DFT results

Hf2CoCuSn2 in I-42d, element: Sn | r2SCAN, harmonic | root-mean-square displacement of Sn along one axis at 298 K by r2SCAN 0.065 Å